Computed values

| Crystal | Space group | Theory | Energy of mixing ΔE_mix (reference states: BaMg₆Zn₄ and SrMg₆Zn₄, both in space group P6̄m2) [meV atom⁻¹] |
|---|---|---|---|
| BaSrMg12Zn8 | P-6m2 | HSE | -0.411 |